Compound  Symmetry  Method  Result
CuInO2  P4mm  DFT (PBEsol)  lattice parameter along the a axis 3.923 Å; c 3.105 Å; calculated density 7.311 g/cm3; average distance from each atom to its closest neighbor 2.051 Å
NaLaVO4 (sodium lanthanum vanadium oxide)  I4mm  DFT (PBE)  lattice parameter along the a axis 3.807 Å; c 12.27 Å; calculated density 5.169 g/cm3; average distance from each atom to its closest neighbor 2.049 Å; distance from oxygen to the closest atom in its first coordination shell 1.844 Å; largest O–ligand distance in the first coordination shell 2.336 Å